Simulation summary

| compound | case | theory | remark | result |
|---|---|---|---|---|
| SiH2Cl adsorbed on a Ni/Si-terminated NiSi(111) slab already carrying 1.9 Me-amd per nm² | 1.54 nm² cell, Me-amd: N,N'-dimethylacetamidinate | r²SCAN+rVV10//rev-vdW-DF2 | the same calculation in rev-vdW-DF2 missed its lab check on clean surfaces; the layer rearranges into a higher form than its reference, and a lower one may exist; the search may have missed a lower arrangement of the layer | formation energy taking SiH4(g), HCl(g) and H2(g) as reference states -1.73 eV |
| O vacancy in the vicinity of the a-SiO2/a-La2O3 interface | 0.8 Å from interface 2 in a-La2O3, coordinated by 3 La and 1 Si, EF at the a-La2O3 VBM, chemical potential referenced to O2 molecules | HSE | one site in one model; not checked against measurements | formation energy (q = 0) 5.69 eV |
| COOH adsorbed on Rh(111) precovered with 1.3 hfac per nm² | 1.57 nm² cell, hfac: hexafluoroacetylacetonate | optB88-vdW//rev-vdW-DF2 | the same calculation in rev-vdW-DF2 missed its lab check on clean surfaces | formation energy taking H2O(g), CH4(g) and H2(g) as reference states 0.86 eV |
| SiH3 adsorbate on the silicon-terminated (110) face of Mo3Si already covered by 8.9 additional silicon atoms per square nanometer | lateral cell area: 1.35 nm² | optB88-vdW//rev-vdW-DF2 | the same calculation in rev-vdW-DF2 missed its lab check on clean surfaces | formation energy relative to SiH4(g) and H2(g) -0.75 eV; adsorption energy penalty vs. the clean surface (positive = weaker binding) 0.24 eV |
| Al(acac) adsorbed on Al-terminated NiAl(100) | acac: acetylacetonate | r²SCAN+rVV10//rev-vdW-DF2 | the same calculation in rev-vdW-DF2 missed its lab check | formation energy ΔEf with respect to solid aluminum and gaseous CH4, H2O and H2 2.41 eV |
| CH2CHCH2 adsorbate on RhSi(011) in the MnP structure type (axis setting b < a < c), Si-terminated and precovered with 10.1 Si atoms per nm² | lateral cell area: 1.58 nm² | RPBE//rev-vdW-DF2 | the same calculation in rev-vdW-DF2 missed its lab check on clean surfaces; the surface itself rearranges; an adsorbed state may be short-lived; the search may have missed a lower arrangement of the layer | formation energy relative to CH4(g) and H2(g) 3.07 eV; adsorption energy penalty vs. the clean surface (positive = weaker binding) 0.02 eV |
| near-interfacial O_i defect in an a-HfO2/a-SiO2 stack | 3.4 Å inside a-HfO2 from interface 2, coordinated by 2 O (q = +2) or 4 Hf (q = -2), EF = EV of a-HfO2, O2 molecule reference | HSE | one site in one model; not checked against measurements | formation energy (q = 0) 0.91 eV; formation energy (q = -1) 3.58 eV |
| Ga_Si defect near the interface of SiO2 with the polar faces of Al0.25Ga0.75N | 6.0 Å into the amorphous SiO2 from interface 1, the metal face, (0001), of Al0.25Ga0.75N against SiO2, at a site bonded to 4 O, Fermi level at the VBM of Al0.25Ga0.75N, against α-Ga and Si | HISS | one site in one model; a hybrid's energy for a metal is a doubtful reference; not checked against measurements | formation energy (q = +1) 5.36 eV; formation energy (q = 0) 6.07 eV |